Calculated properties

Compound & System & Functional & Remark & Result \\
\hline
a 2-atom Mo cluster on bare InP(110) & lowest form found, including any reaction with the surface & DFT-PBEsol & the same calculation in r2SCAN+rVV10 missed its lab check; an atom lies within the surface; it reacts with the surface, and a lower structure may well be missing & binding energy per atom against isolated adatoms (positive if bound) 0.95 eV; energy per atom relative to the bulk metal 1.75 eV; binding energy per atom against free atoms (positive if bound) 5.37 eV \\
supported Cu_4 cluster on 1L SnS$_2$ (1T polytype) & most stable configuration found, no reaction with the surface & HSE06+D3(BJ)//r²SCAN+rVV10 & the same calculation in r2SCAN+rVV10 missed its lab check; rests on an intact structure that is metastable against reacting with the surface; the flat form isn't level & binding energy per atom against isolated adatoms (positive if bound) -0.24 eV; binding energy per atom against free atoms (positive if bound) 2.43 eV; energy to split into adsorbed clusters of 2 and 2 atoms -0.52 eV \\